Simulation summary

[r2SCAN] K2PbSTe (space group P21/m) (remark: without LO-TO splitting): highest-frequency Γ mode without LO–TO splitting = 290 cm-1